Simulation summary

At the DD-RSH-CAM level, substitutional Br on the Se site (Br_Se) in ordered GeSe0.25S0.75 (P-1) (chemically ordered alloy) shows a dNN(Br–Ge) at q = +1 of 2.65 angstrom, an off-center displacement of Br (charge state +1) of 0.06 angstrom, a dNN(Br–Ge) at q = 0 of 2.65 angstrom and an off-center displacement of Br (charge state 0) of 0.05 angstrom.